According to LAK on r2SCAN geometries, an O vacancy holding one H (charge 0; as H on metal; the missing O was bonded to 1 In, 1 Ga and 2 Zn; nearest metals Ga at 1.8 Å, Zn at 1.9 Å, Zn at 2.2 Å, In at 2.4 Å and Zn at 3.4 Å) in amorphous InGaZnO$_4$ quenched at 270 K/ps (remark: not checked against measurements; a learned potential made the glass; it may ionize in a larger cell; this form is never the stable one in HSE06) has a standard deviation σ of the entire In, Ga and H hyperfine pattern in ESR of 147.5 mT, a root-mean-square width of the entire electron spin resonance spectrum arising from indium, gallium and hydrogen hyperfine interactions (neglecting the nucleus that broadens it most) of 56.0 mT and a spin-density participation ratio normalised to a cell of about 170 atoms of 0.058. At the LAK on r2SCAN geometries level, an O vacancy holding one H (charge 0; as H on metal; the missing O was bonded to 2 Ga and 1 Zn; nearest metals Ga at 1.8 Å, Ga at 1.8 Å, Zn at 2.2 Å, Ga at 3.0 Å and Zn at 3.1 Å) in amorphous Ga-Zn-O with Ga:Zn = 2:1 (remark: not checked against measurements; a learned potential made the glass; this form is never the stable one in HSE06) shows a standard deviation σ of the entire In, Ga and H hyperfine pattern in ESR of 171.2 mT, a root-mean-square width of the entire electron spin resonance spectrum arising from indium, gallium and hydrogen hyperfine interactions (neglecting the nucleus that broadens it most) of 2.7 mT and a spin-density participation ratio normalised to a cell of about 170 atoms of 0.022.